Calculated properties

Q: What does HSE06 hybrid DFT give for YAu$_{2}$Al$_{4}$Si (space group P4/nmm, no. 129)?
A: The density of states within about 0.4 eV of the Fermi level is 0.182 states/eV per atom.

Q: What does OFR2 give for Al incorporated on the Zn sublattice (Al$_{\mathrm{Zn}}$) in Ni$_{6}$Zn$_{2}$C (space group Fm$\bar{3}$m, no. 225) (substitution level 1/8)?
A: The density of states within about 0.4 eV of the Fermi level is 0.386 states/eV per atom.

Q: What does GGA-PBEsol give for TaMn$_{4}$Zn (space group F$\bar{4}$3m, no. 216)?
A: The density of states within about 0.4 eV of the Fermi level is 1.228 states/eV per atom and the spin polarisation near the Fermi level is 16.24 %.

Task: estimate the r2SCAN meta-GGA result for neutral antisite Ti on the W sublattice (Ti$_{\mathrm{W}}$) in Ti$_{3}$WAl$_{2}$ (space group P4/mmm, no. 123) (calculated in a cell of 24 atoms).
Answer: density of states within about 0.4 eV of the Fermi level 0.741 states/eV per atom